* C1 O1 Se1 (space group R3m, no. 160): rVV10 theoretical smallest direct gap 3.809 eV
* Sr2OTe (space group P4/nmm), at 8 GPa: DFT (r2SCAN) V/N 24.1 Å^3/atom
* Na2 Se4 Si1 Zn1 (space group I-42m, no. 121), on the lattice of Na2CdSiSe4: hybrid DFT (HSE06) theoretical smallest direct gap 2.255 eV, median photon energy of the optical transitions 6.742 eV
* intermetallic Nd₂MnReSn₂ (space group P-4m2, no. 115), at 3 GPa: DFT (PBEsol) (remark: doubtful) volume change -3.972 %
* Be1 S3 Te1 Zn3 (space group Imm2, no. 44), Cm order with 42% unlike pairs: r2SCAN0 theoretical energy band gap 3.15 eV
* intermetallic CoNiAg₂ (space group P-6m2, no. 187): DFT (LDA) theoretical energy band gap 0.00 eV
* TaWV₂S₈ (tantalum tungsten vanadium sulfide) (space group Pmm2, no. 25), spins alternating (010) planes: BEEF-vdW theoretical energy band gap 0.00 eV
* Cr3Si-type V₃Pt: hybrid DFT (HSE06) bulk modulus 250 GPa
* tetragonal YNbO₄: DFT (r2SCAN) a 5.199 Å, c-axis length 10.98 Å, crystal density 5.502 g/cm^3, average nearest-neighbour interatomic distance 1.952 Å, min. Nb–1NN distance 1.874 Å, maximum distance from Nb to its first-shell neighbors 1.874 Å; vs expt.: a = 5.16, c = 10.89 Å (fergusonite-(Y), scheelite type), density 5.7 g/cm³ (fergusonite, tetragonal, natural mineral)
* Na₂MgHgF₆ (sodium magnesium mercury fluoride) (space group R3, no. 146): GW (G₀W₀@PBEsol) theoretical energy band gap 5.39 eV
* Mn₂CrGaO₆ (manganese chromium gallium oxide) (space group R3, no. 146): DFT (r2SCAN) V/N 9.9 Å^3/atom
* L12 VRh₃, +0.8% biaxial strain in the (111) plane: M06-SX mean density of states in a window of roughly ±0.2 eV centred on E_F 0.309 states/eV per atom, mean Fermi velocity ⟨v_F⟩ 8.886 10⁵ m/s
* CaMoF₆ (calcium molybdenum fluoride) (space group Fm-3m, no. 225): PET-OMat-S (machine-learned potential) lowest optical phonon frequency at Γ (imaginary shown as negative) 34.72 cm⁻¹
* C₇H₉NO₂S (space group P1, no. 1), +1.5% biaxial strain in the (100) plane, other dimensions held: rVV10 (remark: doubtful: the cell isn't fully relaxed) electron band mass 1.94 mₑ
* intermetallic NiAu₃In (space group I4mm, no. 107), at 5 GPa: PBEsol+DMFT highest long-lived on-site d-electron moment in the paramagnetic (PM) phase 0.292 μB, largest equal-time local magnetic moment of any d shell 0.998 μB, quasiparticle mass enhancement factor m*/m_b 1.683
* As4 In5 P1 (space group R-3m, no. 166): PET-OMAD-S (machine-learned potential) elastic constant C44 46.56 GPa, Poisson's ratio (Voigt–Reuss–Hill average) 0.323, longitudinal sound speed in the polycrystalline material 3.915 km/s, shear sound speed (polycrystalline) 2.000 km/s, elastic-constant Debye temperature T_D 237.5 K
* Cu4CdHgI8 (space group Amm2): PET-OMat-S (machine-learned potential) bulk modulus 17 GPa
* Ir1 La4 S2 Se1 (space group P2/m, no. 10), +1.2% uniaxial strain along [001]: DFT (r2SCAN) maximum distance from La to its first-shell neighbors 3.111 Å, average strain perpendicular to the loading direction -0.330 %
* C₆H₆N₂O₄Se (space group Cc, no. 9): r2SCANh theoretical smallest direct gap 3.735 eV
* Hg3 S2 Te2 Zn1 (space group P3m1, no. 156), on the lattice of Cd3ZnS2Te2: DFT (PBEsol) polycrystalline shear modulus in the Voigt-Reuss-Hill approximation 13.39 GPa, E_VRH 37.28 GPa, elastic constant C11 76.25 GPa, elastic constant C12 48.54 GPa, elastic constant C13 42.29 GPa, elastic constant C33 99.53 GPa
* intermetallic Pt₇Sn (space group Fm-3m, no. 225): PET-OMat-S (machine-learned potential) (remark: without LO-TO splitting) ω_max(Γ) 180 cm⁻¹
* Hf4Mn2Ir4NiPtAl4 (space group I-42m): hybrid DFT (HSE06) (remark: doubtful: it includes the strain energy of another functional's geometry) formation enthalpy -0.77 eV atom⁻¹
* intermetallic AuAgSn₄ (space group Imma, no. 74): DFT (LDA) mean density of states in a window of roughly ±0.4 eV centred on E_F 0.431 states/eV per atom
* intermetallic LiNbCoAl (space group F-43m, no. 216), -2.4% uniaxial strain along [110]: SG4 median photon energy of the optical transitions 2.170 eV, E(ε) − E(0) 6.278 meV atom⁻¹, σ (uniaxial, tension positive) -6.416 GPa